Simulation summary

- monoclinic HfO2 (P21/c, No. 14), H_i-In_Hf, charge -1, spin 1/2, about C1 symmetry, nucleus: Hf with 7 O at 2.04 to 2.26 Å, 5.65 Å from the atom with the most spin: DFT-HSE06 (remark: this charge is never the stable one) spin-up minus spin-down electron count in the atom's Voronoi cell 0.009 electrons, d-orbital spin population in the atom's PAW sphere 0.008 electrons
- zinc-blende Si0.5Ge0.5, Ag_Si defect, an ordered alloy, charge 0, spin 1/2, about Cs symmetry, nucleus: Si with 4 Ge at 2.37 to 2.41 Å, 2.37 Å from the atom with the most spin, mean of 2 alike: DFT-HSE06 (remark: not the lowest state that a search found; not HSE06's ground state; may be spin-contaminated; sensitive to the k-mesh) spin-up minus spin-down electron count in the atom's Voronoi cell 0.037 electrons, site-projected net spin of s character (PAW sphere) 0.001 electrons, l = 1 component of the spin population in the atom's PAW sphere 0.010 electrons, d-orbital spin population in the atom's PAW sphere 0.003 electrons
- Si, Mn_i-Au_Si, charge +1, spin 3/2, about C3v symmetry, nucleus: Au with 4 Si at 2.34 to 2.50 Å and 1 Mn at 2.57 Å, part of the defect, 2.57 Å from the atom with the most spin: PBEsol on HSE06 geometries (remark: may be spin-contaminated; sensitive to the k-mesh) spin-up minus spin-down electron count in the atom's Voronoi cell -0.108 electrons
- 4H-SiC (P63mc), N on C's site next to Ti on Si's site, 4H polytype, charge 0, spin 1/2, on the hexagonal site of C and the quasi-cubic site of Si, about Cs symmetry, nucleus: Si with 4 C at 1.85 to 1.91 Å, 3.22 Å from the atom with the most spin, mean of 2 alike: DD-PBE0 on HSE06 geometries spin-up minus spin-down electron count in the atom's Voronoi cell 0.007 electrons
- monoclinic ZrO2 (P21/c), Y on Zr's site next to a vacancy of O, charge 0, spin 1/2, on the O site with 3 Zr at a mean 2.09 Å, about C1 symmetry, nucleus: Zr with 7 O at 2.06 to 2.27 Å, 3.4 Å from the atom with the most spin: DFT-HSE06 spin-up minus spin-down electron count in the atom's Voronoi cell 0.006 electrons, site-projected net spin of s character (PAW sphere) 0.002 electrons, d-orbital spin population in the atom's PAW sphere 0.004 electrons
- rutile SnO2 (P42/mnm, No. 136), Hg_Sn defect, charge 0, spin 1, about D2h symmetry, nucleus: Hg with 6 O at 2.13 to 2.17 Å, part of the defect and with the most spin: r²SCAN on HSE06 geometries spin-up minus spin-down electron count in the atom's Voronoi cell 0.440 electrons
- GaP, V_P-N_P, charge 0, spin 1/2, about C1 symmetry, nucleus: P with 4 Ga at 2.35 to 2.45 Å, 2.45 Å from the atom with the most spin: r²SCAN on HSE06 geometries (remark: this charge is never the stable one) spin-up minus spin-down electron count in the atom's Voronoi cell 0.063 electrons
- diamond (C), H_i-S_C, charge 0, spin 1/2, about Cs symmetry, nucleus: C with 4 C at 1.52 to 1.57 Å, 2.48 Å from the atom with the most spin, mean of 2 alike: r²SCAN on HSE06 geometries spin-up minus spin-down electron count in the atom's Voronoi cell 0.026 electrons
- hexagonal La2O3 (P-3m1), N on O's site next to a vacancy of La, charge -3, spin 1/2, on the O site with 6 La at a mean 2.73 Å, about C1 symmetry, nucleus: La with 6 O at 2.28 to 2.84 Å and 1 N at 2.73 Å, 2.73 Å from the atom with the most spin, mean of 2 alike: DFT-HSE06 spin-up minus spin-down electron count in the atom's Voronoi cell -0.002 electrons, d-orbital spin population in the atom's PAW sphere -0.003 electrons
- ordered Hf0.5Zr0.5O2 (Pc, No. 7), W_Hf-Si_Hf, polar orthorhombic phase, Hf and Zr in alternate (001) planes, charge +1, spin 1/2, about C1 symmetry, nucleus: Zr with 7 O at 2.05 to 2.26 Å, 3.38 Å from the atom with the most spin: DD-PBE0 on HSE06 geometries spin-up minus spin-down electron count in the atom's Voronoi cell 0.005 electrons
- InP, H_i-O_P, charge +1, spin 1/2, about C3v symmetry, nucleus: P with 4 In at 2.55 to 2.56 Å, 8.11 Å from the atom with the most spin, mean of 3 alike: DD-PBE0 on HSE06 geometries (remark: this charge is never the stable one) spin-up minus spin-down electron count in the atom's Voronoi cell 0.015 electrons
- HfSiO4 (I41/amd, No. 141), Sn_Hf defect, charge -1, spin 1/2, about D2d symmetry, nucleus: Si with 4 O at 1.61 to 1.63 Å, 3.65 Å from the atom with the most spin, mean of 4 alike: r²SCAN on HSE06 geometries (remark: this charge is never the stable one) spin-up minus spin-down electron count in the atom's Voronoi cell 0.005 electrons